r2SCAN meta-GGA gives the (Se_Si + H_i) complex in silicon (Si) (total magnetic moment 0 μB for q = +1 and 1 μB for q = 0) (remark: depends on the cell's size; such values missed their lab check) a ΔE_rel at q = +1, initial geometry q = 0 of 0.02 eV, a Huang–Rhys factor for lattice relaxation after the charge-state change 0 → +1, evaluated in charge state +1 of 0.95, an effective phonon energy at charge +1, +1/0 configuration coordinate of 25 meV, a ΔE_rel at q = 0, initial geometry q = +1 of 0.02 eV, a Huang–Rhys factor for lattice relaxation after the charge-state change +1 → 0, evaluated in charge state 0 of 0.87 and an effective phonon energy at charge 0, +1/0 configuration coordinate of 23 meV.
LC-ωPBE gives a Si dangling bond (backed by three Si) near the interface of HfO2/SiO2 on Si(001) (0.6 Å into the Si from interface 4, the lower (001) face of Si against SiO2, total charge 0, reaction: Si• + H2O → Si-OH + H) (remark: one path at one site in one model; the released atom ends up bonded, not free; not checked against measurements) an Ea (forward) of 1.40 eV, a reverse activation energy of 1.07 eV and an energy of the final state relative to the initial state of 0.33 eV.
r2SCAN ΔSCF on HSE06 geometries gives an O atom (bonded to 1 H at 0.99 Å, 1 Ga at 1.89 Å, 1 In at 2.15 Å and 1 Zn at 2.27 Å; bonded to the added H; 1.4 Å into the amorphous InGaZnO4 from the interface) at an O vacancy with added 2 H (charge +2; 1.0 Å into the amorphous SiO2 from the interface) in a stack of amorphous SiO2 on an amorphous InGaZnO4 substrate (remark: atoms' shifts narrowly missed their lab check; one small model of the interface; includes a wider rearrangement of the stack) a XPS binding-energy shift of O 1s from the same atom's defect-free value of 2.04 eV.
r2SCAN+rVV10 on rescaled rev-vdW-DF2 geometries predicts that As-substituted tetragonal MoSi2(112) (Si-terminated, one Si → As, site depth 0.5 Å) (remark: the same calculation in rev-vdW-DF2 missed its lab check on pure metals) has a ΔE for host + AsH3(g) → host with As in place of one Si + 3/2 H2(g) + Si(s) of -0.96 eV and a segregation energy E_seg with respect to the same type of site at a depth of 4.4 Å (negative if this site is favoured) of -1.00 eV.
RPBE on rescaled r2SCAN geometries predicts that a free-standing 1.22 nm thick (11-20) film of Ru (P63/mmc) (9 atomic layers, 300 K, current along [0001]) (remark: not checked against measurements; functionals differ widely on its moments) has a G_ball/W (ΔEF = -0.2 eV) of 18.3 G₀/nm, a G_ball/W (ΔEF = -0.1 eV) of 16.9 G₀/nm, a G_ball/W (ΔEF = +0.1 eV) of 18.5 G₀/nm and a G_ball/W (ΔEF = +0.2 eV) of 19.9 G₀/nm.
transition-state theory on ωB97M-V//r2SCAN+rVV10 gives the etch step (*O)3Si(CH3) + HF(g) → (*O)3SiF + CH4(g) (HF replacing CH3) on α-cristobalite SiO2(101) with 4.9 Si-CH3 per nm² (1.63 nm² surface cell) (remark: r2SCAN+rVV10 missed its lab check on barriers) a log10(rate/s⁻¹) per free site, from the gas at 1 Torr and 25 °C of -25.1, a log10(rate/s⁻¹) per free site, from the gas at 1 Torr and 250 °C of -13.3, a log10(rate/s⁻¹) per free site, from the gas at 1 Torr and 600 °C of -7.0, a log10 of the rate coefficient in s⁻¹ for crossing the activation barrier from the adsorbed state, 25 °C of -21.8, a log10 of the rate coefficient in s⁻¹ for crossing the activation barrier from the adsorbed state, 250 °C of -7.4 and a log10 of the rate coefficient in s⁻¹ for crossing the activation barrier from the adsorbed state, 600 °C of 0.2.
HISS + transition-state theory with a kT/h prefactor predicts that a-HfO2/a-In3GaZn2O8 interface with a nearby oxygen vacancy (1.2 Å into the amorphous HfO2 from interface 2, total charge +1, reaction: H in the O vacancy → the vacancy + H on a nearby anion) (remark: one path at one site in one model; the products have a lower arrangement; not checked against measurements) has a log10(k_rev/s⁻¹) with zero-point energy correction at 125 °C of 8.6 and a log10(k_rev/s⁻¹) with zero-point energy correction at 400 °C of 10.6.
PBE0-D3(BJ) predicts that gaseous [BMe2(OtBu)]2 has a permanent dipole moment of 0.00 D, an E(HOMO) of -6.77 eV, a computed HOMO-LUMO energy gap of 6.54 eV, a ZPE of 1086.5 kJ mol⁻¹, a molar entropy under standard conditions of pressure, 298 K of 583 J/(mol K) and a strongest IR band position (harmonic) of 1047 cm⁻¹.
ωB97M-V//ωB97X-D3(BJ) predicts that the gas-phase dissociative ionization e⁻ + InH2(OSiMe3) → InH2 + OSiMe3⁺ (rearranged) + 2 e⁻ (remark: not checked against measurements) has a reaction threshold energy from thermochemistry at 0 K of 10.06 eV.
ωB97X-D3(BJ) gives gaseous W(SiH2Cl)Cl4 a permanent dipole moment of 2.47 D.
r2SCAN meta-GGA gives a Vac_Ti center in pentatitanium trisilicide (Ti5Si3) (P6_3/mcm) (4d Wyckoff site of Ti) (remark: its electronic state is unsure) a point-defect relaxation volume from a 192-site supercell calculation of -6.0 Å³ and a distance from the vacancy to the nearest Ti atom of 2.43 Å.
r2SCAN meta-GGA gives the MnP-type NiSi(010) / C11b WSi2(110) junction (listed from the bottom up, matched at 5:8 surface cells, strained by up to 2.2%, each crystal's close-packed rows turned from the last one's by 2°) (remark: this method missed its lab check; an idealized interface) an interfacial work of adhesion between the NiSi underlayer and the WSi2 overlayer of 3.26 J/m^2.
HSE06 hybrid DFT predicts that the (C_Si + O_N) complex in beta-silicon nitride (P6_3/m) (ground-state configuration in each charge state) (remark: not checked against measurements) has a relaxation volume at charge +1, Fermi level at the top of the valence band of -6.1 Å³, a relaxation volume (charge state +1, electron reservoir at the CBM) of -3.9 Å³, a dΔE_f/dε for (001) in-plane biaxial strain (positive in tension), q = +1, εF = 0 at the VBM of 14 meV/%, a minimum ∂E_form/∂ε over orientations, uniaxial tension along [100] with lateral relaxation, charge state +1, Fermi level at Ev of -57 meV/% and a max ∂E_form/∂ε for [100] uniaxial stress, tension positive, maximum taken over orientations, charge state q = +1, εF = VBM of 110 meV/%.
rev-vdW-DF2 predicts that the reaction NiCp(NO)(g) + 2 SiH3N(CH3)2(g) → NiSi2(s) + CpH(g) + 2 CH3NCH2(g) + H2(g) + NH3(g) + H2O(g) (remark: this method missed its lab check, putting depositions too far uphill) has a reaction energy (electronic) of -1.66 eV, a thermodynamic driving force as ΔG of reaction at 200 °C, each gas at 1 bar of -3.51 eV, a thermodynamic driving force as ΔG of reaction at 300 °C, each gas at 1 bar of -3.90 eV and a thermodynamic driving force as ΔG of reaction at 400 °C, each gas at 1 bar of -4.30 eV.
LAK on r2SCAN geometries gives a Zn atom (with a share of the trapped electrons; neighbours O at 1.90, 2.06 and 2.10 Å; nearest metal In at 2.58 Å; 5.87 Å from the defect) at an O vacancy holding one H (charge -1; as H on metal; the missing O was bonded to 1 In, 1 Ga and 1 Zn; nearest metals Ga at 2.1 Å, Zn at 2.3 Å, Zn at 3.1 Å, In at 3.4 Å and Zn at 3.5 Å) in amorphous multicomponent oxide with In, Ga and Zn cations in a mole ratio of 1:3:6 (remark: such values missed their lab check; a learned potential made the glass; it may ionize in a larger cell; metals trap two of the electrons, and in HSE06 such forms are almost never as stable as charge +1; the sign means little, as η is near 1) a zinc-67 quadrupolar coupling C_Q of -17.8 MHz and a quadrupolar asymmetry parameter ηQ of 0.86.
r2SCAN-D4//ωB97X-D3(BJ) (ωB97X-V for some structures) gives the post-reaction complex for the gas-phase ligand metathesis RuF5 + AlH(CH3)2 → RuHF4 + Al(CH3)2F (quartet PES) (remark: not checked against measurements) a relative enthalpy at 298 K (vs. separated reactants) of -405.4 kJ mol⁻¹.
DD-r2SCAN predicts that a Sr_Hf center in monoclinic hafnia (P2_1/c) (net spin moment: 0 μB for charge 0, 1 μB for charge -1, metastable defect configuration for charge 0) (remark: one charge is never the lowest (negative U); such values missed their lab check) has an effective phonon energy at charge 0, 0/-1 configuration coordinate of 43 meV, a ΔE_rel at q = -1, initial geometry q = 0 of 4.40 eV, a Huang–Rhys factor for lattice relaxation after the charge-state change 0 → -1, evaluated in charge state -1 of 140 and an effective phonon energy at charge -1, 0/-1 configuration coordinate of 30 meV.
LAK gives TlTe (I4/mcm) (r2SCAN structure) (remark: without dispersion, so weakly bound layers or chains may lie too far apart) a Sharvin conductance per unit area through the (001) plane of 0.217 ×10¹⁵ S/m², a Sharvin conductance per unit area through the (100) plane of 0.0681 ×10¹⁵ S/m², a Sharvin conductance per unit area through the (110) plane of 0.0662 ×10¹⁵ S/m², a Sharvin conductance per unit area through the (101) plane of 0.200 ×10¹⁵ S/m² and a Sharvin conductance per unit area through the (111) plane of 0.187 ×10¹⁵ S/m².
rev-vdW-DF2 + harmonic transition-state theory predicts that boron diffusion from below toward the Ta(110) surface (1.6 B atoms/nm², from the lowest-energy site at a depth of 2.15–4.3 Å to the lowest-energy site within 2.15 Å below the surface) (remark: not checked against measurements) has a log10 k (k in s⁻¹) at 200 °C of -1.1, a log10 k (k in s⁻¹) at 300 °C of 1.4 and a log10 k (k in s⁻¹) at 400 °C of 3.1.
B3LYP-D4/C-PCM predicts that the first intermediate in the aqueous cleavage of the Ga-N bond of Ga(OH)2(H2O)-NHGa(OH)2(H2O) (a cluster model of GaN) by HF2⁻ with NH4⁺ (3 further explicit waters, etchant at 1 mol/L, its parts already together, a path on which the metal first binds the new group; at this point: with the bond whole and a new group other than water on the metal) has an interatomic distance r(Ga-N) for the bond to the departing group of 1.972 Å, a Ga–F distance to the incoming group of 1.839 Å and a ∠(new ligand–central atom–leaving group) of 104 degrees.
LAK + Boltzmann transport with a constant mean free path gives MoSi2-type Ti2Zn (I4/mmm) (crystal structure from r2SCAN) (remark: the same calculation in r2SCAN missed its lab check) a single-band carrier concentration at 295 K from the absolute value of the mean RH of 9.25 ×10²² cm⁻³ and a Hall mobility per nanometre of carrier mean free path (T = 295 K) of 0.585 cm²/(V s).
r2SCAN meta-GGA gives an O atom (bonded to 1 In and 2 Zn; 1.63 Å from the defect) at interstitial H (charge -1; as a hydroxyl; nearest metals In at 2.4 Å, Zn at 2.5 Å, Ga at 2.6 Å, Zn at 2.9 Å and In at 3.0 Å) in InGaZnO4 in the amorphous phase (remark: such values missed their lab check; a learned potential made the glass; the structure isn't a minimum in HSE06; it may ionize in a larger cell; metals trap two of the electrons, and in HSE06 such forms are almost never as stable as charge +1; the sign means little, as η is near 1) an electric quadrupole coupling constant C_Q of the O-17 nucleus of -2.49 MHz and a quadrupolar asymmetry parameter ηQ of 0.94.
CCSD(T)//ωB97X-D3(BJ) gives the gas-phase ion-pair formation e⁻ + GeH2Cl → GeHCl⁺ + H⁻ + e⁻ (remark: not checked against measurements) a reaction threshold energy from thermochemistry at 0 K of 10.62 eV.
B2GP-PLYP-D3(BJ)//ωB97X-D3(BJ) predicts that H⁺ fragment ion production via e⁻ + SnH(CF3) → Sn(CF3) + H⁺ + 2e⁻ in the gas phase (remark: not checked against measurements) has a reaction threshold energy from thermochemistry at 0 K of 16.08 eV.
PBEsol + non-self-consistent spin-orbit coupling on rescaled r2SCAN geometries gives a free-standing 2.95 nm thick (110) film of RuAl (Pm-3m) (14 atomic layers, 300 K, current along [001]) (remark: not checked against measurements; functionals differ widely on its moments) a G_ball/W (ΔEF = -0.2 eV) of 45.3 G₀/nm, a G_ball/W (ΔEF = -0.1 eV) of 44.9 G₀/nm, a G_ball/W (ΔEF = +0.1 eV) of 42.8 G₀/nm and a G_ball/W (ΔEF = +0.2 eV) of 38.5 G₀/nm.
r2SCAN+rVV10 predicts that the reaction Si-F + NH3 → Si-NH2 + HF of one molecule with one Si-F bond in FSG (SiOF) with 7 at.% F (modeled as Si36F8O68) (at one 1.58 Å bond picked as typical, with the attacked Si bonded to F at 1.58, O at 1.61, O at 1.61 and O at 1.61 Å, and the leaving F to 1 Si, in the product) (remark: the glass is a bond-switching model) has a q_Bader(attacked Si) of 3.24 e and a Bader charge of the nitrogen from the molecule of -1.66 e.
r2SCAN ΔSCF gives the (As_N + P_N) complex in gallium(III) nitride (GaN) (charge +2, atom: As with 4 Ga at 2.31 to 2.52 Å and 1 P at 2.46 Å, part of the defect) (remark: such values missed their lab check) an initial-state contribution to the As 3d core-level shift relative to substitutional As on the Ga site in charge state +2 of -2.85 eV.
rev-vdW-DF2 predicts that Zn substituting for one Si atom in the topmost atomic layer of Si-terminated C54 TiSi2(111) (indexed with a < b < c) (remark: the clean surface is partly reconstructed) has a perpendicular height of zinc measured from the outermost atoms of the clean surface of 0.36 Å, a distance of Zn from the ideal lattice position of 0.54 Å, a shortest Zn–Si distance of 2.61 Å, a shortest Zn–Ti distance of 2.72 Å, a q_Bader(Zn) of -0.12 e and a maximal displacement magnitude among host atoms of 0.18 Å.
r2SCAN+rVV10 gives the reaction Al(hfac)* + 2 F* → Al vacancy + AlF2(hfac)(g) at a top Al atom (originally bonded to 3 F and 3 O) on fluorinated α-Al2O3(0001) with 10.2 F/nm² (after surface restructuring, in a cell of 1.37 nm²) (remark: not checked against measurements; the starting site has a lower form; the surface has many rebuilt forms, and lower ones may exist) a desorption energy of the volatile etch product of 4.92 eV.
PBE0-D3(BJ)//ωB97X-D3(BJ) gives the gas-phase bond fission of GaH(NH2) yielding Ga(NH2) + H (remark: not checked against measurements) a bond dissociation energy at 0 K of 1.30 eV.
HSE06+rVV10 on r2SCAN+rVV10 geometries gives lone Cd atom on a substrate-free pristine 1H-WSe2 single layer (relaxed adsorbed position, 81 atoms per periodic cell of the sheet) a highest occupied eigenvalue aligned to the electrostatic vacuum potential on the atom's side of -5.57 eV and a lowest unoccupied level relative to vacuum on the atom side of -3.50 eV.
optB88-vdW//r2SCAN+rVV10 predicts that the reaction Hf(NMe2)4 → Hf(NMe2)3* + NMe2* (Hf(NMe2)4 = tetrakis(dimethylamido)hafnium) at a full inhibitor layer of iodoethane (bound by EtI → C2H4* + I* + ½ H2; 2.7 per nm²), less one molecule per cell, on clean W(110) (1.48 nm² supercell) (remark: not checked against measurements; from a constrained structure, not a true saddle; the inhibitors move aside, over an unknown barrier; the reference layer relaxed to a lower form) has a saddle-point energy relative to the isolated reactants of -0.11 eV, an activation barrier from the adsorbed state of 1.00 eV and an inhibitor-induced shift in transition-state energy (inhibited minus uninhibited surface, each at its best site) of 2.85 eV.